Calculated properties

With r²SCAN+rVV10, we obtain for the reaction Ru(dmbd)(CO)2* + H2 → Ru(dmbd)(CO)(H2)* + CO on amorphous HfO₂ surface with OH groups at a density of 6.7 nm⁻², following the adsorption step Ru(DMBD)(CO)₃ → Ru(DMBD)(CO)₂* + CO (1.19 nm² cell) (remark: one patch of a glass that a learned potential made; the precursor's own reaction is doubtful; the saddle covers only part of the step) a dTS(Ru–H) of the bond formed in the reaction of 2.68 Å, a Ru–C separation at the saddle point for the bond that breaks of 4.15 Å and a lower limit of the transition-state imaginary frequency of 102 cm⁻¹.